Computed values

r²SCAN on HSE06 geometries gives a carbon vacancy next to a silicon-on-carbon antisite (V<sub>C</sub>–Si<sub>C</sub>) in 4H-SiC (4H polytype, charge -1, spin 1/2, on the quasi-cubic site of C and the quasi-cubic site of C, about C1 symmetry, nucleus: C with 4 Si at 1.86 to 1.92 Å, 4.77 Å from the atom with the most spin) (remark: in a test radical the isotropic part was over 25% off the all-electron value) an isotropic ¹³C hyperfine coupling constant of 15.0 MHz and an axial component b of the carbon-13 hyperfine tensor (A∥ = a + 2b) of 3.25 MHz.
PBEsol on HSE06 geometries gives substitutional chlorine (Cl<sub>C</sub>) in cubic diamond (C) (charge +2, spin 1/2, about C3v symmetry, nucleus: C with 4 C at 1.54 to 1.55 Å, 2.54 Å from the atom with the most spin, mean of 6 alike) an isotropic ¹³C hyperfine coupling constant of 5.00 MHz, an axial component b of the carbon-13 hyperfine tensor (A∥ = a + 2b) of 0.94 MHz and a N↑ − N↓ in the atom's Voronoi cell of 0.006 electrons.